formula, space group, method, reflectance (450 nm) [%], reflectance (550 nm) [%], reflectance (633 nm) [%], reflectance (650 nm) [%]
CaScAs, I4/mmm, r2SCAN meta-GGA, 37, 26, 25, 25
LuV6Sn6, P6/mmm, r2SCAN meta-GGA, 42, 45, 47, 48